glassy InGaZnO4, O atom (bonded to 2 In and 2 Zn; 3.14 Å from the defect) at interstitial H (charge +1; as a hydroxyl; nearest metals In at 2.5 Å, Ga at 2.5 Å, Zn at 2.5 Å, In at 2.5 Å and In at 3.0 Å) by HSE06 on r2SCAN geometries (remark: such values missed their lab check; a learned potential made the glass) → C_Q(¹⁷O) -1.32 MHz